* BaIn2Te4 (P4/nbm): PET-OMat-S (machine-learned potential) elastic constant C44 9.04 GPa, VRH Poisson's ratio 0.271, longitudinal wave velocity of the polycrystalline aggregate 2.444 km s⁻¹, aggregate shear-wave velocity V_S 1.370 km s⁻¹, θ_D from the mean sound velocity 133.3 K
* Cr₈Co (I4/mmm, no. 139): MACE-MPA-0 (machine-learned potential) elastic constant C44 99.82 GPa, ω_max(Γ) of the simulation cell 276.6 cm⁻¹, VRH Poisson's ratio 0.246, longitudinal wave velocity of the polycrystalline aggregate 6.537 km s⁻¹, aggregate shear-wave velocity V_S 3.796 km s⁻¹, θ_D from the mean sound velocity 553.2 K
* FeCo₂Ni₄ (R3m, no. 160): MACE-MPA-0 (machine-learned potential) elastic constant C44 81.88 GPa, VRH Poisson's ratio 0.294, longitudinal wave velocity of the polycrystalline aggregate 6.083 km s⁻¹, aggregate shear-wave velocity V_S 3.284 km s⁻¹, θ_D from the mean sound velocity 489.2 K
* H4NI (P4/nmm): DFT (LDA) elastic constant C44 10.22 GPa, VRH Poisson's ratio 0.238
* CdInSbS (R3m, no. 160): DFT-PBEsol elastic constant C44 15.71 GPa, VRH Poisson's ratio 0.331, longitudinal wave velocity of the polycrystalline aggregate 3.664 km s⁻¹, aggregate shear-wave velocity V_S 1.844 km s⁻¹, θ_D from the mean sound velocity 198.6 K
* Cd₂HgSeTe₂ (I-4m2, no. 119): DFT-r2SCAN elastic constant C44 20.32 GPa, VRH Poisson's ratio 0.353, longitudinal wave velocity of the polycrystalline aggregate 3.152 km s⁻¹, aggregate shear-wave velocity V_S 1.500 km s⁻¹, θ_D from the mean sound velocity 156.4 K
* Hf₂S (P-3m1, no. 164): PET-MAD-S 1.6 (machine-learned potential) elastic constant C44 103.8 GPa, VRH Poisson's ratio 0.231, longitudinal wave velocity of the polycrystalline aggregate 4.509 km s⁻¹, aggregate shear-wave velocity V_S 2.666 km s⁻¹, θ_D from the mean sound velocity 328.0 K
* Ti₆GaC (R-3, no. 148): PET-OMat-S (machine-learned potential) elastic constant C44 48.49 GPa, VRH Poisson's ratio 0.320, longitudinal wave velocity of the polycrystalline aggregate 6.123 km s⁻¹, aggregate shear-wave velocity V_S 3.150 km s⁻¹, θ_D from the mean sound velocity 419.6 K
* ZrNb₂CN₂ (P-3m1, no. 164): PET-OMat-S (machine-learned potential) elastic constant C44 149.3 GPa, VRH Poisson's ratio 0.292, longitudinal wave velocity of the polycrystalline aggregate 7.298 km s⁻¹, aggregate shear-wave velocity V_S 3.956 km s⁻¹, θ_D from the mean sound velocity 581.1 K
* ordered MgGe₀.₅Si₀.₅As₂ (I-4, no. 82): DFT-r2SCAN elastic constant C44 44.41 GPa, ω_max(Γ) of the simulation cell 385.2 cm⁻¹, VRH Poisson's ratio 0.290, longitudinal wave velocity of the polycrystalline aggregate 5.179 km s⁻¹, aggregate shear-wave velocity V_S 2.815 km s⁻¹, θ_D from the mean sound velocity 323.8 K
* Mg₃Pt₂PdGa₃ (P-62m, no. 189): SevenNet-0 (machine-learned potential) (remark: doubtful: it relaxed to a cell whose proportions differ from the given one's by over 8%) elastic constant C44 27.25 GPa, VRH Poisson's ratio 0.411, longitudinal wave velocity of the polycrystalline aggregate 3.446 km s⁻¹, aggregate shear-wave velocity V_S 1.337 km s⁻¹, θ_D from the mean sound velocity 175.4 K
* Li₃Hg₂In₃Se₈ (P-4, no. 81): DFT-PBEsol elastic constant C44 20.13 GPa, VRH Poisson's ratio 0.340, longitudinal wave velocity of the polycrystalline aggregate 3.152 km s⁻¹, aggregate shear-wave velocity V_S 1.552 km s⁻¹, θ_D from the mean sound velocity 173.9 K